According to DFT (r2SCAN), GdO6RuSr2 (space group I4/m) has a mean Bader basin volume (Sr) of 17.0 Å³, a mean Bader basin volume (Gd) of 13.7 Å³, a mean Bader basin volume (Ru) of 9.6 Å³ and a mean Bader basin volume (O) of 13.7 Å³.

At the DFT (r2SCAN) level, Mg4RhAg2 (space group R-3m) shows a mean Bader basin volume (Mg) of 7.1 Å³, a mean Bader basin volume (Rh) of 29.6 Å³ and a mean Bader basin volume (Ag) of 36.8 Å³.

According to DFT (r2SCAN), AuMg3Y4 (space group P4/mmm) has a mean Bader basin volume (Y) of 21.5 Å³, a mean Bader basin volume (Mg) of 29.6 Å³ and a mean Bader basin volume (Au) of 35.9 Å³.

At the DFT (r2SCAN) level, Al9Ni3Sc (space group R32) shows a mean Bader basin volume (Sc) of 11.7 Å³, a mean Bader basin volume (Ni) of 30.5 Å³ and a mean Bader basin volume (Al) of 10.8 Å³.

At the r²SCAN+rVV10 level, C10H14B2CdCl4N2O4 (space group P-1) shows a mean Bader basin volume (Cl) of 30.1 Å³.

According to r²SCAN+rVV10, Cl6InKRb2 (space group P21/c) has a mean Bader basin volume (Rb) of 28.7 Å³, a mean Bader basin volume (K) of 20.1 Å³, a mean Bader basin volume (In) of 13.4 Å³ and a mean Bader basin volume (Cl) of 34.9 Å³.

According to r²SCAN+rVV10, NaSbSn3Te5 (space group R3m) has a mean Bader basin volume (Na) of 10.3 Å³, a mean Bader basin volume (Sn) of 26.1 Å³, a mean Bader basin volume (Sb) of 25.8 Å³ and a mean Bader basin volume (Te) of 40.7 Å³.

At the r²SCAN+rVV10 level, CaH12O12P6Sn (space group R-3) shows a mean Bader basin volume (Ca) of 12.0 Å³, a mean Bader basin volume (Sn) of 9.5 Å³, a mean Bader basin volume (H) of 9.7 Å³, a mean Bader basin volume (P) of 4.8 Å³ and a mean Bader basin volume (O) of 17.5 Å³.

According to DFT (r2SCAN), La2Rh3Sn (space group R-3m) has a mean Bader basin volume (La) of 20.8 Å³, a mean Bader basin volume (Rh) of 20.7 Å³ and a mean Bader basin volume (Sn) of 19.1 Å³.

According to r²SCAN+rVV10, PdRb2S4W (space group Fddd) has a mean Bader basin volume (Rb) of 28.4 Å³, a mean Bader basin volume (Pd) of 21.0 Å³, a mean Bader basin volume (W) of 14.9 Å³ and a mean Bader basin volume (S) of 31.0 Å³.

According to DFT (r2SCAN), CrNiV2 (space group P4/mmm) has a mean Bader basin volume (V) of 10.8 Å³, a mean Bader basin volume (Cr) of 13.3 Å³ and a mean Bader basin volume (Ni) of 14.9 Å³.

At the r²SCAN+rVV10 level, Br2Cs2F2Pb (space group I4/mmm) shows a mean Bader basin volume (Cs) of 35.9 Å³, a mean Bader basin volume (Pb) of 22.3 Å³, a mean Bader basin volume (Br) of 42.6 Å³ and a mean Bader basin volume (F) of 16.8 Å³.

At the DFT (r2SCAN) level, BaRhSbO6 (space group P312) shows a mean Bader basin volume (Ba) of 26.0 Å³, a mean Bader basin volume (Rh) of 10.4 Å³, a mean Bader basin volume (Sb) of 9.3 Å³ and a mean Bader basin volume (O) of 15.5 Å³.

At the DFT (r2SCAN) level, Np3Si2 (space group P4/mbm) shows a mean Bader basin volume (Np) of 24.6 Å³ and a mean Bader basin volume (Si) of 23.1 Å³.

At the r²SCAN+U+rVV10 level, hexagonal RbMnCl3 (space group P63/mmc) shows a mean Bader basin volume (Rb) of 28.2 Å³, a mean Bader basin volume (Mn) of 10.9 Å³ and a mean Bader basin volume (Cl) of 30.2 Å³.

At the DFT (r2SCAN) level, Mg3Pd (space group P63cm) shows a mean Bader basin volume (Mg) of 8.0 Å³ and a mean Bader basin volume (Pd) of 52.8 Å³.

At the r²SCAN+rVV10 level, CaGaSb (space group Pnma) shows a mean Bader basin volume (Ca) of 15.5 Å³, a mean Bader basin volume (Ga) of 27.8 Å³ and a mean Bader basin volume (Sb) of 39.7 Å³.

According to DFT (r2SCAN), AlCePt (space group Pnma) has a mean Bader basin volume (Ce) of 20.5 Å³, a mean Bader basin volume (Pt) of 32.0 Å³ and a mean Bader basin volume (Al) of 10.4 Å³.

At the r²SCAN+U+rVV10 level, C7H10CoN2O11 (space group P-1) shows a mean Bader basin volume (N) of 6.9 Å³, a mean Bader basin volume (H) of 2.6 Å³, a mean Bader basin volume (Co) of 9.1 Å³, a mean Bader basin volume (C) of 8.7 Å³ and a mean Bader basin volume (O) of 15.5 Å³.

At the r²SCAN+U level, F8Mn3Tl2 (space group C2/m) shows a mean Bader basin volume (Tl) of 32.8 Å³, a mean Bader basin volume (Mn) of 10.3 Å³ and a mean Bader basin volume (F) of 16.1 Å³.

According to r²SCAN+rVV10, Bi2Ca (space group I41/amd) has a mean Bader basin volume (Ca) of 15.3 Å³ and a mean Bader basin volume (Bi) of 38.2 Å³.

According to r²SCAN+rVV10, AgRbTe3U (space group Cmcm) has a mean Bader basin volume (Rb) of 28.5 Å³, a mean Bader basin volume (Ag) of 22.5 Å³, a mean Bader basin volume (U) of 22.6 Å³ and a mean Bader basin volume (Te) of 43.2 Å³.

According to DFT (r2SCAN), sodium barium orthovanadate (space group Cmcm) has a mean Bader basin volume (Na) of 10.1 Å³, a mean Bader basin volume (Ba) of 24.8 Å³, a mean Bader basin volume (V) of 7.8 Å³ and a mean Bader basin volume (O) of 19.2 Å³.

According to r²SCAN+rVV10, C20H26N4NiO8 (space group P-1) has a mean Bader basin volume (N) of 11.1 Å³, a mean Bader basin volume (H) of 5.6 Å³, a mean Bader basin volume (Ni) of 11.7 Å³, a mean Bader basin volume (C) of 9.0 Å³ and a mean Bader basin volume (O) of 16.0 Å³.